Simulation summary

Formula & Symmetry & Case & Theory & Remark & Result & experiment \\
\hline
Hf2Zr3C5 & R-3m & - & DFT (PBEsol) & - & cell volume per atom 12.5 Å^3/atom & - \\
gallium monoselenide (GaSe) & - & two-dimensional structure, strained +2.4% along both in-plane axes & MACE-MPA-0+D3(BJ) (machine-learned potential) & - & lowest q = 0 optical phonon frequency ν$_{opt}$ (minus sign if imaginary) 55.28 cm-1 & - \\
PtSnS$_{4}$ & C2/m & - & LDA (VWN) & - & electron effective mass 0.39 mₑ & - \\
Al$_{2}$InAsSb$_{2}$ & P3m1 & - & DFT (PBE) & doubtful & elastic stiffness constant C$_{44}$ 24.13 GPa; Poisson's ratio (Hill) 0.291; calculated Vickers hardness (empirical relation) 3.556 GPa; polycrystalline P-wave velocity 4.197 km s⁻¹; shear sound speed (polycrystalline) 2.279 km s⁻¹; θ$_{D}$^el 244.3 K & - \\
ordered Ge$_{0.5}$Si$_{0.5}$O$_{2}$ & Cmmm & uniaxial strain ∥ [100]: +1% & HSE06@PBE & - & calculated band gap 4.99 eV & - \\
In$_{2}$Zr$_{4}$CN & P-3m1 & - & PET-OMat-S (machine-learned potential) & - & elastic stiffness constant C$_{44}$ 65.84 GPa & - \\
CdZnMo2O8 & P2 & +1.6% biaxial strain in the (100) plane & PET-OMat-S (machine-learned potential) & - & energy difference ΔE with respect to the unstrained lattice 3.345 meV per atom; direction-averaged in-plane stress σ$_{ip}$ (positive for tension) 2.672 GPa & - \\
α-quartz silicon(IV) oxide & - & - & PBE+D3(BJ) & - & electron effective mass 0.49 mₑ & SiO2 (amorphous): electron mass = 0.5 m_e (film, tunnelling effective mass, thermally grown thin oxide, Fowler-Nordheim tunnelling) \\
Ru$_{3}$Sr$_{2}$BaO$_{9}$ & P4/mmm & +1.6% biaxial strain parallel to (100), zero out-of-plane strain & DFT (PBEsol) & - & average nearest-neighbor distance 2.139 angstrom; shortest Ru–neighbor distance in the first coordination shell 1.965 angstrom; first-shell Ru bond distance (max.) 2.034 angstrom & - \\
Bi$_{2}$YO$_{4}$Cl & P4/mmm & uniaxial strain ∥ [001]: +1.5% & DFT (PBE) & - & static dielectric constant κ 31.2 & - \\
rhombohedral ferric fluoride & R-3c & +3% biaxial strain parallel to (0001), zero out-of-plane strain & DFT (PBE) & - & net magnetization 0.00 μB per atom & - \\
CrW$_{3}$Ta$_{2}$C$_{6}$ & Cm & - & DFT (r2SCAN) & doubtful & average DOS within approximately ±0.4 eV of the Fermi level 0.438 states/eV per atom & - \\